{"compound": "HfAl2O5 with an amorphous structure", "system": "reaction Al-O + HF → Al-F + H-O of one molecule with one Al-O bond, single site chosen for a low-energy product: bond length 1.88 Å, Al under attack bound to 6 O, departing O bound to 3 Al with angles of 89° and 120° to that bond", "method": "r2SCAN+rVV10", "remark": "this method missed its lab check on reaction energies; a learned potential made the glass; other bonds change too; the search is unsure in glasses with a metal; the molecule falls apart with no barrier; includes a lasting rearrangement of the glass", "ΔE_rxn (vs. free molecule + empty glass, negative = favourable) [eV]": -1.70}
{"compound": "amorphous InGaZnO4 (cooled at 3 K/ps)", "system": "H atom (neighbours Ga at 1.65 Å (which has 3 O), In at 2.02 Å (5 O); nearest O at 2.58 and 2.66 Å) at an O vacancy holding one H (charge +1; as H on metal; the missing O was bonded to 2 In and 1 Ga; nearest metals Ga at 1.9 Å, In at 2.0 Å, In at 2.4 Å, Ga at 3.3 Å and Zn at 3.4 Å)", "method": "HSE06 on r2SCAN geometries", "remark": "such values missed their lab check, which had only other elements; a learned potential made the glass", "²H quadrupole coupling constant C_Q [MHz]": 0.067, "electric-field-gradient (EFG) asymmetry η": 0.35}
{"compound": "Ga in place of one Si atom 3.1 Å below the Ni-terminated δ-Ni2Si(100) surface", "system": "axes b < a < c", "method": "rev-vdW-DF2", "Ga height above the topmost atoms of the clean surface [angstrom]": -3.09, "off-site relaxation distance of gallium [angstrom]": 0.02, "nearest-neighbor Ga–Ni distance [angstrom]": 2.36, "q_Bader(Ga) [e]": 0.36, "maximum host-atom displacement [angstrom]": 0.09}
{"compound": "bare molybdenum(110)", "system": "reaction Mo(MeCp)(CO)2(NO) → O* + C8H7MoNO2* (Mo(MeCp)(CO)2(NO) = dicarbonyl(methylcyclopentadienyl)(nitrosyl)molybdenum) at a full inhibitor layer of (dimethylamino)trimethylsilane (bound by SiMe3(NMe2) → SiC5H14N* + ½ H2; 2.0 per nm²), A = 1.54 nm², P = 10 Pa", "method": "transition-state theory on rev-vdW-DF2//r2SCAN+rVV10", "remark": "not checked against measurements; from a constrained structure, not a true saddle; the inhibitors move aside, over an unknown barrier; the rate leaves out the wait in a deeper state, so may be far too fast; the top may be a constrained point on the way into the layer; with estimated vibrations", "activation energy of the reaction from the adsorbed state, from the local Arrhenius slope at 250 °C [eV]": 0.39, "log10[k(250 °C)/s⁻¹] for the adsorbed precursor state reacting": 8.3, "log10 of the backward rate constant (s⁻¹) at 250 °C": -46.5, "lg of the reactive collision probability at the surface at 250 °C": -6.6}
{"compound": "dissociation step *CH2N(CH2)NH2 → *CH2NCH2 + *NH2 on the (111) facet of Ir", "method": "rev-vdW-DF2", "N···N distance in the TS, breaking bond [angstrom]": 2.34, "absolute value of the transition-state imaginary frequency, frozen slab [cm^-1]": 220, "net charge on the adsorbate at the saddle point (Bader partitioning) [e]": -0.18, "E_ZPE(TS) − E_ZPE(IS) [eV]": -0.22}
{"compound": "near-interfacial V_O defect with one Cl atom added, a-Al2O3 on a-InGaZnO4", "system": "at a depth of 0.4 Å in amorphous Al2O3 from interface 2", "method": "DFT-HSE06", "remark": "one site in one model; includes a wider rearrangement of the stack; an unsure charge correction; a lower structure may be missing; not checked against measurements", "dissociation energy for release of a free Cl atom, EF = E_VBM of a-InGaZnO4 [eV]": -1.12, "E_bind of Cl (isolated-atom reference, positive = stable against loss of the atom), EF at mid-gap of amorphous InGaZnO4 [eV]": 0.19, "chlorine binding energy (positive when bound, relative to the free atom) for EF at the bottom of the conduction band of amorphous InGaZnO4 [eV]": 1.51}
{"compound": "dissociation of adsorbed AlF2I into adsorbed AlFI and F on the Al/Rh-terminated RhAl(110) surface", "method": "harmonic transition-state theory on optB88-vdW//rev-vdW-DF2", "remark": "the same calculation in rev-vdW-DF2 missed its lab check on barriers; a pose with a barely broken bond is lower", "log10 k_fwd (s⁻¹) at 200 °C": 6.9, "log10 k_fwd (s⁻¹) at 300 °C": 8.0, "log10 k_fwd (s⁻¹) at 400 °C": 8.8, "log10 of the backward rate constant in site⁻¹ s⁻¹ at 300 °C and unit coverages": 10.2}
{"compound": "decomposition of the SiO adsorbate to O and Si adatoms on silicon-terminated tetragonal WSi2(112)", "method": "harmonic transition-state theory on optB88-vdW//rev-vdW-DF2", "remark": "the same calculation in rev-vdW-DF2 missed its lab check on barriers", "log10 k_fwd (s⁻¹) at 200 °C": 8.3, "log10 k_fwd (s⁻¹) at 300 °C": 9.1, "log10 k_fwd (s⁻¹) at 400 °C": 9.6, "log₁₀ of the surface reaction probability per collision from the gas phase at 300 °C": 0.0}
{"compound": "Hf0.5Zr0.5O2:La,Ta (3.12 and 3.12 cat%, respectively) in the monoclinic P21/c phase", "system": "zero pressure, one Hf15Zr15LaTaO64 SQS", "method": "HSE06 on r2SCAN+rVV10 geometries", "remark": "not checked against measurements", "highest occupied energy level vs. that of the polar Pca2_1 polymorph, aligned on the anions [eV]": -0.01, "E_CBM − E_CBM(polar Pca21 phase), aligned at the anions [eV]": -0.10}
{"compound": "[In(C2F3O2)(H2O)5]²⁺(aq)", "system": "octahedral, singlet, ligand bound by 1 carboxyl O; ligand, in any protonation state: trifluoroacetate", "method": "B3LYP-D4/C-PCM with no outer waters", "largest harmonic vibrational wave number ν̃ [cm^-1]": 3792}
{"compound": "hcp ruthenium", "system": "substitutional Sb (Sb_Ru)", "method": "DFT-r2SCAN", "remark": "the same calculation in PBEsol missed its lab check", "relaxation volume ΔV_rel [Å^3]": 5.9, "dE_f/dε for biaxial strain in the (001) plane, tension positive [meV/%]": -130, "strain derivative of the defect formation energy under uniaxial tension along [100] [meV/%]": -48}
{"compound": "amorphous In-Zn oxide (In:Zn = 1:3)", "system": "O atom (of a hydroxyl; neighbours Zn at 1.98 Å (which has 4 O), In at 2.28 Å (5 O); H at 0.987 Å; 0.99 Å from the defect) at interstitial H (charge +1; as a hydroxyl; nearest metals Zn at 2.3 Å, In at 2.7 Å, Zn at 2.7 Å, Zn at 2.8 Å and In at 2.8 Å)", "method": "DFT-r2SCAN", "remark": "not checked against measurements; a learned potential made the glass; without the cell's charged background, about 0.2 eV higher per unit of positive charge; with the core hole its sign may differ", "ΔEB(O 1s, initial state) with respect to the pristine-film O average [eV]": 0.53, "ΔEB(O 1s, initial state) with respect to the same site in the defect-free cell [eV]": 0.87}
{"compound": "gas-phase ion-pair formation e⁻ + CF3OCF=CF2 → CF2CFO⁻ + CF3⁺ + e⁻", "system": "parent molecule: perfluoro(methyl vinyl ether)", "method": "CCSD(T)//ωB97X-D3(BJ)", "remark": "not checked against measurements", "thermodynamic threshold (T = 0 K) [eV]": 9.39}
{"compound": "β-Si3N4(0001) with 6.0 NH2 and 6.0 NH per nm²", "system": "band of the scissor of NH2 bonded to Si (9 modes per cell), 1.5 nm² cell", "method": "DFT-PBEsol", "remark": "such values missed their lab check in r2SCAN+rVV10", "harmonic vibrational frequency (intensity-weighted average) [cm^-1]": 1453}
{"compound": "SiN:H (amorphous, H content 20 at.%, model Si44N62H26)", "system": "reaction Si-N + NH3 → Si-NH2 + H-N of one molecule with one Si-N bond, one 1.78 Å Si-N bond singled out for a low TS, attacked Si center bearing 1 H and 3 N, outgoing N attached to 3 Si with its other bonds 107° and 120° from the one that breaks", "method": "r2SCAN on r2SCAN+rVV10 geometries", "remark": "the same calculation in r2SCAN+rVV10 missed its lab check on reaction energies; the glass is a bond-switching model", "ΔE_rxn (vs. free molecule + empty glass, negative = favourable) [eV]": -0.45}
{"compound": "homogeneous gas reaction MoO2Br2 + Si2H6 → Mo(SiH3O)2Br2 (addition route)", "method": "ωB97X-D3(BJ)", "first reactant's Hirshfeld charge on molybdenum [e]": 0.83, "bond length r(Si–Si) for the reacting bond of reactant 2 [angstrom]": 2.33, "Si-Si Mayer bond order (reacting bond, second reactant)": 0.95, "Hirshfeld atomic charge of Si at the reaction center in reactant 2 [e]": 0.2}